Simulation summary

1. TbMoO₄F (P2₁/c), (001) face, top layer O, then F (out of OF), O (out of OF) and Mo: DFT (r2SCAN) shift of the outer O atoms toward the vacuum, relative to the slab midplane 0.09 Å
2. Na₂ZnS₂ (Ibam), (101) face, top layer Na, then S: DFT (r2SCAN) shift of the outer Na atoms toward the vacuum, relative to the slab midplane -0.27 Å